Calculated properties

Formula	Method	Remark	Substitutional hydrogen energy relative to the most stable hydrogen state there [eV]	Relative stability of the H interstitial (energy above the lowest-energy H state there) [eV]
hydrogen diffusion along the Σ5 (210)[001] symmetric tilt grain boundary in fcc rhodium	r2SCAN	this method missed its lab check	1.03	0.00